Within HSE06, As5Ga6Sb (space group Cm) (remark: doubtful) is found to have a mean electron effective mass of 0.18 electron masses.